DFT results

crystal	case	functional	remark	oxygen-17 quadrupolar coupling C_Q [MHz]	ηQ
amorphous InGaZnO_x (In/Ga/Zn molar ratio 2/3/1)	O atom (bonded to 1 Ga and 2 Zn; 2.44 Å from the defect) at interstitial H (charge -1; as a hydroxyl; nearest metals Zn at 2.4 Å, Zn at 2.5 Å, In at 2.6 Å, Ga at 2.9 Å and Ga at 3.3 Å)	r2SCAN meta-GGA	such values missed their lab check; a learned potential made the glass; metals trap two of the electrons, and in HSE06 such forms are almost never as stable as charge +1; includes a lasting rearrangement of the glass	4.23	0.28